1. Cu in Fm-3m, W_Cu-H_i pair, separated by 1.81 Å, 3 host atoms adjacent to both, 3 Cu around H, 108-site supercell: r2SCAN excess relaxation volume of the pair over the two separated defects combined 1.6 Å³, greatest distance moved by a host atom 0.17 Å, net Bader charge of tungsten 0.64 e, shortest tungsten-copper distance 2.55 Å, W off-site displacement 0.03 Å, net Bader charge of hydrogen -0.34 e